* InHgCsCl6 (P312): DFT (LDA) mean electronic relative permittivity 2.961, long-wavelength refractive index (mean over directions) 1.721, birefringence (extraordinary less ordinary index) -0.159, lowest optical phonon at the zone centre (negative if imaginary) 27.94 cm⁻¹
* CsBrF2 (Pnnm), at 6 GPa: DFT (PBEsol) mean electronic relative permittivity 3.021, long-wavelength refractive index (mean over directions) 1.738
* BaScGeF (P4/nmm): DFT (r2SCAN) (remark: doubtful) mean electronic relative permittivity 8.008, long-wavelength refractive index (mean over directions) 2.830
* Sb2Ge2O7 (C2/m), at 12 GPa: DFT (PBEsol) (remark: doubtful) mean electronic relative permittivity 5.853, long-wavelength refractive index (mean over directions) 2.419
* ZnCaSiTe4 (I-4): DFT (PBEsol) mean electronic relative permittivity 8.091, long-wavelength refractive index (mean over directions) 2.845
* Sb2O5 (Fdd2), +2% isotropic strain within the (001) plane: DFT (PBEsol) (remark: doubtful) mean electronic relative permittivity 4.858, long-wavelength refractive index (mean over directions) 2.204; vs lab value: unstrained Sb2O5 (C2/c): refractive index = 2 (at 589 nm)
* ZrBa2Li2Se5 (C2/m): DFT (PBEsol) (remark: doubtful) mean electronic relative permittivity 7.313, long-wavelength refractive index (mean over directions) 2.704
* NaLi2Lu3S6 (C2/m): AK13 mean electronic relative permittivity 4.471, long-wavelength refractive index (mean over directions) 2.115
* Ba2Sb2O7 (Imma): EV93 mean electronic relative permittivity 4.060, long-wavelength refractive index (mean over directions) 2.015
* Ag3TeF (R3): DFT (r2SCAN) (remark: doubtful: two programs disagree under PBEsol) mean electronic relative permittivity 8.415, long-wavelength refractive index (mean over directions) 2.901
* InBaSb (P3m1): AK13 (remark: doubtful) mean electronic relative permittivity 15.25, long-wavelength refractive index (mean over directions) 3.905
* CsRbHfCl2I4 (Cm): DFT (r2SCAN) mean electronic relative permittivity 3.486, long-wavelength refractive index (mean over directions) 1.867
* SnLiCsS2 (C2/m): r2SCAN+D3(BJ)-ATM mean electronic relative permittivity 4.732, long-wavelength refractive index (mean over directions) 2.175
* Cd3PbS4 (I-42m): DFT (PBEsol) mean electronic relative permittivity 6.492, long-wavelength refractive index (mean over directions) 2.548
* HfZnO3 (Pnma): DFT (PBEsol) mean electronic relative permittivity 5.105, long-wavelength refractive index (mean over directions) 2.259
* AuLaTe2 (C2/m): r2SCAN+D4 (remark: doubtful) mean electronic relative permittivity 9.808, long-wavelength refractive index (mean over directions) 3.132
* MgAl2SnAs4 (I-42m): DFT (PBEsol) (remark: doubtful) mean electronic relative permittivity 10.77, long-wavelength refractive index (mean over directions) 3.281
* CsIF6 (R-3): HLE16 mean electronic relative permittivity 2.096, long-wavelength refractive index (mean over directions) 1.448, birefringence (extraordinary less ordinary index) 0.020
* BiTlMgCl6 (P312), +1.2% isotropic strain within the (11-20) plane: N12 mean electronic relative permittivity 3.244, long-wavelength refractive index (mean over directions) 1.801
* BiBa2I (R-3m): DFT (PBEsol) (remark: doubtful) mean electronic relative permittivity 7.955, mean lattice thermal conductivity at 300 K 1.112 W/(m K), lattice thermal conductivity across the c axis at 300 K 1.290 W/(m K), lattice thermal conductivity along the c axis at 300 K 0.757 W/(m K), mean lattice thermal conductivity at 300 K with a single isotope of each element 1.113 W/(m K), long-wavelength refractive index (mean over directions) 2.821
* CdMgSe2 (Pc): DFT (r2SCAN) mean electronic relative permittivity 5.588, long-wavelength refractive index (mean over directions) 2.364
* ZrZnF6 (R-3), +1.6% [0001] uniaxial strain: HLE16 mean electronic relative permittivity 1.924, long-wavelength refractive index (mean over directions) 1.387, birefringence (extraordinary less ordinary index) 0.005
* KHBrI (P1): DFT (r2SCAN) mean electronic relative permittivity 2.585, long-wavelength refractive index (mean over directions) 1.608
* BiYOS2 (Ima2): DFT (PBEsol) mean electronic relative permittivity 10.13, long-wavelength refractive index (mean over directions) 3.183